Computed values

HfO<sub>2</sub> (amorphous), one H2 molecule by PBE0-D3(BJ) on r2SCAN+rVV10 geometries (remark: not checked against measurements; a learned potential made the glass; for the intact gas, which may also react with the glass; in some cells the gas reacts beyond the saddle, or a lower path may be missing) → activation energy for permeation, from the gas phase to the top of the easiest path through the glass (median of 5 cells) 1.82 eV, median diffusion barrier over 5 cells (highest point on the lowest-barrier path through the glass, relative to the lowest-energy site) 1.76 eV
Si<sub>4</sub>O<sub>5</sub>N<sub>2</sub> (amorphous), one Cl2 molecule, bottleneck of one simulation cell, ring of 6 Si + 3 N + 3 O, centred 1.85 Å from the closest atom of the pristine glass, closest contact Cl···Si 2.66 Å by r2SCAN+rVV10 (remark: not checked against measurements; a learned potential made the glass; for the intact gas, which may also react with the glass) → percolation barrier for permeation through the glass, measured from the free gas 2.64 eV, activation energy for diffusion, from the most stable site to the top of the easiest path through the glass 3.15 eV, ZPE correction to the activation energy of permeation 0.06 eV